| formula | symmetry | functional | result |
|---|---|---|---|
| Cu₂CoO₄ | #227 | r2SCAN+U | main component V_zz of the EFG tensor at Cu -0.68 ×10²¹ V/m²; copper electric field gradient (EFG) asymmetry parameter 0.00; absolute value of the nuclear quadrupole coupling constant of copper 3.63 MHz; highest-frequency Cu NQR line 1.82 MHz; main component V_zz of the EFG tensor at Co 0.00 ×10²¹ V/m²; main component V_zz of the EFG tensor at O 1.91 ×10²¹ V/m² |
| MgPd₃P | #14 | DFT (r2SCAN) | main component V_zz of the EFG tensor at Mg -1.97 ×10²¹ V/m²; magnesium electric field gradient (EFG) asymmetry parameter 0.59; absolute value of the nuclear quadrupole coupling constant of magnesium 9.46 MHz; highest-frequency Mg NQR line 2.68 MHz; main component V_zz of the EFG tensor at P -3.58 ×10²¹ V/m²; phosphorus electric field gradient (EFG) asymmetry parameter 0.82 |
| Sr6PdSb2 | P-62m | r2SCAN+rVV10 | main component V_zz of the EFG tensor at Pd 7.51 ×10²¹ V/m²; palladium electric field gradient (EFG) asymmetry parameter 0.00; absolute value of the nuclear quadrupole coupling constant of palladium 120 MHz; highest-frequency Pd NQR line 35.9 MHz; main component V_zz of the EFG tensor at Sb 0.07 ×10²¹ V/m²; antimony electric field gradient (EFG) asymmetry parameter 0.00 |
| Y3Au4Ge2Si2 | Immm | DFT (r2SCAN) | main component V_zz of the EFG tensor at Ge -8.25 ×10²¹ V/m²; germanium electric field gradient (EFG) asymmetry parameter 0.47; absolute value of the nuclear quadrupole coupling constant of germanium 39.1 MHz; highest-frequency Ge NQR line 6.40 MHz; main component V_zz of the EFG tensor at Si -2.63 ×10²¹ V/m²; silicon electric field gradient (EFG) asymmetry parameter 0.97 |
| CuMnTiS₄ | #74 | DFT (r2SCAN) | main component V_zz of the EFG tensor at Cu -1.35 ×10²¹ V/m²; copper electric field gradient (EFG) asymmetry parameter 0.75; absolute value of the nuclear quadrupole coupling constant of copper 7.19 MHz; highest-frequency Cu NQR line 3.91 MHz; main component V_zz of the EFG tensor at Mn 1.56 ×10²¹ V/m²; manganese electric field gradient (EFG) asymmetry parameter 0.14 |
| NaLi2CoH6 | P-3m1 | DFT (r2SCAN) | main component V_zz of the EFG tensor at Na -3.32 ×10²¹ V/m²; sodium electric field gradient (EFG) asymmetry parameter 0.00; absolute value of the nuclear quadrupole coupling constant of sodium 8.35 MHz; highest-frequency Na NQR line 4.17 MHz; main component V_zz of the EFG tensor at Li 0.194 ×10²¹ V/m²; lithium electric field gradient (EFG) asymmetry parameter 0.00 |
| Y3Ga2Si2 | C2/m | DFT (r2SCAN) | main component V_zz of the EFG tensor at Ga -3.31 ×10²¹ V/m²; gallium electric field gradient (EFG) asymmetry parameter 0.35; absolute value of the nuclear quadrupole coupling constant of gallium 13.7 MHz; highest-frequency Ga NQR line 6.98 MHz; main component V_zz of the EFG tensor at Si 3.38 ×10²¹ V/m²; silicon electric field gradient (EFG) asymmetry parameter 0.69 |
| Rh₂InSi | #63 | DFT (r2SCAN) | main component V_zz of the EFG tensor at Si -4.56 ×10²¹ V/m²; silicon electric field gradient (EFG) asymmetry parameter 0.32 |
| SrAgAu₂Zn | #119 | DFT (r2SCAN) | main component V_zz of the EFG tensor at Zn -0.36 ×10²¹ V/m²; zinc electric field gradient (EFG) asymmetry parameter 0.00; absolute value of the nuclear quadrupole coupling constant of zinc 1.05 MHz; highest-frequency Zn NQR line 0.315 MHz |
| AgSbSe₂ | #62 | r2SCAN+rVV10 | main component V_zz of the EFG tensor at Ag 3.18 ×10²¹ V/m²; silver electric field gradient (EFG) asymmetry parameter 0.64; main component V_zz of the EFG tensor at Sb -20.2 ×10²¹ V/m²; antimony electric field gradient (EFG) asymmetry parameter 0.05; absolute value of the nuclear quadrupole coupling constant of antimony 266 MHz; highest-frequency Sb NQR line 79.7 MHz |
| Y3Ge2 | P4/mbm | DFT (r2SCAN) | main component V_zz of the EFG tensor at Ge 10.6 ×10²¹ V/m²; germanium electric field gradient (EFG) asymmetry parameter 0.25; absolute value of the nuclear quadrupole coupling constant of germanium 50.5 MHz; highest-frequency Ge NQR line 8.37 MHz |
| CaPdO₃ | #62 | DFT (r2SCAN) | main component V_zz of the EFG tensor at Ca -2.45 ×10²¹ V/m²; calcium electric field gradient (EFG) asymmetry parameter 0.25; absolute value of the nuclear quadrupole coupling constant of calcium 2.41 MHz; highest-frequency Ca NQR line 0.514 MHz |
| Sc₃Co₂Ge₃ | #63 | DFT (r2SCAN) | main component V_zz of the EFG tensor at Co -4.99 ×10²¹ V/m²; cobalt electric field gradient (EFG) asymmetry parameter 0.92; absolute value of the nuclear quadrupole coupling constant of cobalt 50.7 MHz; highest-frequency Co NQR line 9.87 MHz |
| TlLuTe₂ | #166 | r2SCAN+rVV10 | main component V_zz of the EFG tensor at Tl -3.83 ×10²¹ V/m²; thallium electric field gradient (EFG) asymmetry parameter 0.00; main component V_zz of the EFG tensor at Lu -1.23 ×10²¹ V/m²; lutetium electric field gradient (EFG) asymmetry parameter 0.00; absolute value of the nuclear quadrupole coupling constant of lutetium 103 MHz; highest-frequency Lu NQR line 22.2 MHz |
| KFeB4O6F3 | P21/c | r2SCAN+U | main component V_zz of the EFG tensor at K 1.29 ×10²¹ V/m²; potassium electric field gradient (EFG) asymmetry parameter 0.82; absolute value of the nuclear quadrupole coupling constant of potassium 1.88 MHz; highest-frequency K NQR line 1.04 MHz; main component V_zz of the EFG tensor at Fe 19.4 ×10²¹ V/m²; iron electric field gradient (EFG) asymmetry parameter 0.19 |
| La2ZnGa3 | Fmmm | DFT (r2SCAN) | main component V_zz of the EFG tensor at Zn 5.46 ×10²¹ V/m²; zinc electric field gradient (EFG) asymmetry parameter 0.07; absolute value of the nuclear quadrupole coupling constant of zinc 16.1 MHz; highest-frequency Zn NQR line 4.83 MHz |
| Hf₃Pd₁₂Zn | #123 | DFT (r2SCAN) | main component V_zz of the EFG tensor at Zn 0.61 ×10²¹ V/m²; zinc electric field gradient (EFG) asymmetry parameter 0.00; absolute value of the nuclear quadrupole coupling constant of zinc 1.79 MHz; highest-frequency Zn NQR line 0.536 MHz |
| Sc₂TiRh₃ | #123 | DFT (r2SCAN) | main component V_zz of the EFG tensor at Sc -1.16 ×10²¹ V/m²; scandium electric field gradient (EFG) asymmetry parameter 0.00; absolute value of the nuclear quadrupole coupling constant of scandium 6.15 MHz; highest-frequency Sc NQR line 1.32 MHz; main component V_zz of the EFG tensor at Ti 0.23 ×10²¹ V/m²; titanium electric field gradient (EFG) asymmetry parameter 0.00 |
| Nb₂Se₃S | #187 | r2SCAN+rVV10 | main component V_zz of the EFG tensor at S -4.16 ×10²¹ V/m²; sulfur electric field gradient (EFG) asymmetry parameter 0.00; absolute value of the nuclear quadrupole coupling constant of sulfur 6.98 MHz; highest-frequency S NQR line 3.49 MHz |
| AgCuRuF₆ | #102 | DFT (r2SCAN) | main component V_zz of the EFG tensor at Ru 12.9 ×10²¹ V/m²; ruthenium electric field gradient (EFG) asymmetry parameter 0.99; absolute value of the nuclear quadrupole coupling constant of ruthenium 144 MHz; highest-frequency Ru NQR line 38.0 MHz |
| K₂TlMoF₆ | #14 | r2SCAN+U | main component V_zz of the EFG tensor at Mo 0.89 ×10²¹ V/m²; molybdenum electric field gradient (EFG) asymmetry parameter 0.39; absolute value of the nuclear quadrupole coupling constant of molybdenum 0.473 MHz; highest-frequency Mo NQR line 0.138 MHz |
| Yb5Pb3 | P63/mcm | DFT (r2SCAN) | main component V_zz of the EFG tensor at Pb 23.5 ×10²¹ V/m²; lead electric field gradient (EFG) asymmetry parameter 0.44 |
| Ca3La2Ge4 | P21/c | DFT (r2SCAN) | main component V_zz of the EFG tensor at La 10.6 ×10²¹ V/m²; lanthanum electric field gradient (EFG) asymmetry parameter 0.29; absolute value of the nuclear quadrupole coupling constant of lanthanum 52.7 MHz; highest-frequency La NQR line 11.2 MHz |
| Cu₃Co(PO₄)₄ | #6 | r2SCAN+U | main component V_zz of the EFG tensor at Co -15.4 ×10²¹ V/m²; cobalt electric field gradient (EFG) asymmetry parameter 0.94; absolute value of the nuclear quadrupole coupling constant of cobalt 157 MHz; highest-frequency Co NQR line 30.4 MHz |